Simulation summary

According to DFT-HSE06, TeSeO5 (P-1) has a calculated least direct gap of 3.57 eV.
At the DFT-HSE06 level, Nb2SrSe4 (Pbcm, orthorhombic) shows a calculated least direct gap of 1.20 eV and a calculated band gap with spin-orbit coupling of 1.07 eV.
According to DFT-HSE06, TiGeF6 (P-1, triclinic) has a calculated least direct gap of 4.80 eV and a calculated band gap with spin-orbit coupling of 4.76 eV.
According to DFT-HSE06, ordered SiSe0.4S1.6 (Ibam, orthorhombic) has a calculated least direct gap of 3.19 eV and a calculated band gap with spin-orbit coupling of 3.17 eV.